{"compound": "L12 VPd3", "method": "RPA@PBEsol", "remark": "doubtful: it includes the strain energy of another functional's geometry", "formation energy [eV atom⁻¹]": -0.30}
{"compound": "tetragonal YOF", "space_group": "P4/nmm, tetragonal", "system": "+4.5% shear strain between [110] and [001]", "method": "r²SCAN", "strain energy Es [meV atom⁻¹]": 3.079, "σ_shear [GPa]": 1.636}